DFT results

1. low-density amorphous InGaZnO4 (4.75 g/cm³), Ga atom (neighbours O at 1.79, 1.82, 1.85 and 1.95 Å; nearest metal Zn at 3.12 Å), quenched, defect-free, sample ID 4: r2SCAN meta-GGA (remark: not checked against measurements; a learned potential made the glass) initial-state chemical shift of the Ga 1s binding energy from its mean in the defect-free film 0.26 eV